With DFT (PBEsol), we obtain for Pt_Ru at the prismatic ⟨a⟩ edge dislocation in Ru (P6_3/mmc, no. 194) (b = 1/3⟨11-20⟩, line direction [0001], slip plane (1-100), one defect per 8.5 Å of dislocation line) a nearest-neighbor distance of Pt in the bulk of 2.66 angstrom and a q_Löwdin(Pt), bulk of 0.37 e.
With DFT (PBEsol), we obtain for platinum replacing tungsten at the pure edge (1/2)⟨111⟩ dislocation in W (Im-3m, no. 229) (b = 1/2⟨111⟩, line direction ⟨112⟩, slip plane (110), defect spacing of 7.7 Å along the line) a nearest-neighbor distance of Pt in the bulk of 2.77 angstrom and a q_Löwdin(Pt), bulk of 0.40 e.